First-principles data

Compound; System; Theory; Remark; Change in the surface-normal dipole moment per cell on adsorption, positive if its positive end is on the vacuum side [e Å]; Vibrational zero-point term in the adsorption energy [eV]; Molar entropy of adsorption (harmonic) at 250 °C and 1 bar [J/(mol K)]
β-phase Si₃N₄(0001) covered by 6.0 OH and 6.0 NH per nm²; tetrakis(dimethylamido)hafnium adsorbed, lateral cell area: 1.50 nm²; r2SCAN+rVV10; the slab has a lower form; 1.05; 0.05; -244
amorphous SiO2 with 4.1 OH per nm²; 1,3-diisopropylimidazol-2-ylidene adsorbed, 1.45 nm² cell; r2SCAN+rVV10; "one patch of a glass that a learned potential made; the slab has a lower form"; 1.20; 0.08; -197